Compound & Space group & System & expt. & Theory & Result \\
\hline
Al$_2$InF$_7$ & Pmc2$_1$, orthorhombic & - & - & DFT-r2SCAN & volume 13.0 Å³/atom \\
CdHgAu & I4mm, tetragonal & - & - & r2SCAN+rVV10 & volume 19.9 Å³/atom \\
zinc-blende manganese monoselenide & - & - & - & r2SCAN, Reuss's bound at 300 K & Reuss bulk modulus at 300 K by r2SCAN 51.4 GPa \\
ScTeSe & P-1 & - & - & DFT-r2SCAN & density 5.31 g/cm³; energy above competing phases 107 meV/atom; cohesive energy 4.33 eV/atom \\
Mn$_2$O$_3$ (manganic oxide) & R$\bar{3}$, rhombohedral & double counting: following, bands: pbesol, kelvin: 600, wavelength: 633 & Mn2O3 (ζ, perovskite, P-1): band gap = 0.45 eV (direct) & PBEsol+DMFT at 600 K with no U on the anions & gap of the paramagnet in DMFT's optics 1.7 eV; reflectance at 633 nm by DMFT 23 %; absorption coefficient at 633 nm by DMFT 3.9 per μm; photon energy at which an insulator's absorption reaches 5 per μm by DMFT 2.0 eV; solar absorptance of a 200 nm film by DMFT 38 % \\
AlBeMgAgTe$_4$ & I$\bar{4}$, tetragonal & carriers: holes & - & full matrix elements in PBEsol, on HSE06's bands & hole mobility from full matrix elements 110 cm²/(V s) \\
CuIn5S8 & F-43m & - & - & DFT-r2SCAN & net magnetic moment 0.00 μB/atom \\
Sn$_2$CuSbTe$_3$Se & R3m, rhombohedral & - & - & DFT-r2SCAN & formation energy -0.19 eV/atom \\
Mg$_3$Ge$_2$Te$_6$ & P$\bar{3}$1c, trigonal & temperature: 300 & - & DFT-HSE06 & lattice thermal conductivity in its best direction at 300 K by the Boltzmann equation in HSE06 1.45 W/(m K); mean lattice thermal conductivity with one isotope of each element at 300 K by the Boltzmann equation in HSE06 1.24 W/(m K); share of the heat-carrying phonons' scattering that is by four-phonon collisions at 300 K by the Boltzmann equation in HSE06 9.5 %; free path beyond which half of the heat is carried at 300 K by the Boltzmann equation in HSE06 24.2 nm; lattice thermal conductivity along a at 300 K by the Boltzmann equation in HSE06 1.45 W/(m K); lattice thermal conductivity along b at 300 K by the Boltzmann equation in HSE06 1.45 W/(m K) \\
Tl3In3Se2S4 & C2/m & - & - & r2SCAN, of the electrons alone, at long wavelengths & birefringence 0.402; refractive index 3.079 \\
BaKP & Pnma, orthorhombic & - & - & r2SCAN+rVV10 & net magnetic moment 0.00 μB/atom \\
Lu$_2$O$_4$ & C2/m, monoclinic & temperature: 300 & - & DFT-HSE06 & lattice thermal conductivity in its best direction at 300 K by the Boltzmann equation in HSE06 20.67 W/(m K); mean lattice thermal conductivity with one isotope of each element at 300 K by the Boltzmann equation in HSE06 19.15 W/(m K); share of the heat-carrying phonons' scattering that is by four-phonon collisions at 300 K by the Boltzmann equation in HSE06 3.2 %; free path beyond which half of the heat is carried at 300 K by the Boltzmann equation in HSE06 71.9 nm; lattice thermal conductivity along a at 300 K by the Boltzmann equation in HSE06 20.59 W/(m K); lattice thermal conductivity along b at 300 K by the Boltzmann equation in HSE06 20.12 W/(m K) \\